{"formula": "cubic ZrN", "case": "Ru replacing Zr, x_Ru = 12.5%", "xc": "HSE06", "DOS within ~0.4 eV of E_F [states/eV per atom]": 0.251}
{"formula": "Ti5WCo4", "sg": "P4/mmm", "xc": "SevenNet-l3i5 (machine-learned potential)", "remark": "without LO-TO splitting", "ω_max(Γ) [1/cm]": 244}
{"formula": "La3Ni8Au", "sg": "Cm", "case": "neutral La vacancy (next to 3 Au, 1 La and 12 Ni), 36-atom supercell, referenced to the pure elements", "xc": "optB88-vdW", "remark": "doubtful: it includes the strain energy of another functional's geometry", "energy of formation [eV]": 1.23}
{"formula": "L12 Ni3Fe", "sg": "Pm-3m", "case": "In substituting for Ni, 8.33% In", "xc": "PBEsol", "lattice parameter a [angstrom]": 3.552, "average bond length at the dopant site (12 nearest neighbors) [angstrom]": 2.590, "ΔV/V (per-atom volumes) [%]": 5.638}